formula; space group; system; method; calculated band gap [eV]
Sn5Si11; Pm; -; HSEsol; 0.0
Ag2Li7N3; #166; +1.8% shear, axes [1-100] and [0001]; PBE0@PBE; 2.2